{"compound": "Sr2Au3Bi", "space_group": "#69", "system": "neutral native Au interstitial (Au_i), 36-atom simulation cell", "method": "PBEsol", "density of states within about 0.4 eV of the Fermi energy [states/eV per atom]": 0.331}
{"compound": "LaPd7", "space_group": "#225", "system": "neutral Pd antisite on the La site (Pd_La), 32-atom simulation cell", "method": "optB88-vdW", "remark": "doubtful", "density of states within about 0.4 eV of the Fermi energy [states/eV per atom]": 1.296}
{"compound": "Ti2NbIn", "space_group": "#123", "system": "neutral In antisite on the Nb site (In_Nb), 32-atom simulation cell", "method": "PBEsol", "density of states within about 0.4 eV of the Fermi energy [states/eV per atom]": 0.984}
{"compound": "L12 Ni3Fe", "space_group": "Pm-3m", "method": "PBEsol", "density of states within about 0.4 eV of the Fermi energy [states/eV per atom]": 0.863, "spin polarisation in the vicinity of the Fermi level [%]": -58.06, "largest local spin magnetic moment μ_spin [μ_B]": 2.876, "observed": "ordered moment 2.97 μB (Cu3Au type, for Fe, ordered, neutron diffraction)"}